First-principles data

Ag (silver) (Fm-3m, no. 225), calcium on a silver site at a coherent twin boundary (CTB) on (111) by r2SCAN (VASP) (remark: this method missed its lab check) -> change in fault energy per 1% of sites, estimated for a dilute random solid solution -0.8 mJ/m²